Computed values

1. STi₃ (Cmcm, no. 63), P-for-S substitution, 1 in 6: r²SCAN density of states within about 0.4 eV of the Fermi level 0.734 states/eV per atom
2. SnGe6Si (Cm), neutral Si vacancy (next to 4 Ge), 48-atom cell, from the pure elements: MACE-MPA-0 (machine-learned potential) (remark: doubtful: a label or description may not fit the structure that was computed) formation energy 1.72 eV
3. MgN₃Zr₂ (Pnma, no. 62), Co-for-Mg substitution, 1 in 8: HSE06 (remark: doubtful: it includes the strain energy of another functional's geometry) substitution energy 1.65 eV
4. NbTi2Mo2S10 (Cm): r2SCAN+D3(BJ) lattice constant a 27.45 Å, lattice constant b 3.249 Å, lattice constant c 6.297 Å, density 4.192 g/cm³, mean distance to the nearest neighbour 2.416 Å, β of the conventional cell 98.38 °
5. AlPd₂ScSr (I4̄m2, no. 119): HSE06 density of states within about 0.2 eV of the Fermi level 0.519 states/eV per atom
6. In4Ga4Se7Te (P1), neutral Te-on-In antisite (site 4 of 4), 32-atom cell, from the pure elements: PBEsol+D3 (remark: doubtful: it includes the strain energy of another functional's geometry) formation energy 2.11 eV
7. GeMg₃N₈Si₄ (C2, no. 5), neutral vacant Si site (site 2 of 3), 32-atom cell, from the pure elements: mBEEF (remark: doubtful: it includes the strain energy of another functional's geometry) formation energy 4.95 eV
8. HfGa2-type Al₂Ti, vanadium-for-Ti substitution, 1 in 8: MS1 (remark: doubtful: it includes the strain energy of another functional's geometry) substitution energy 0.74 eV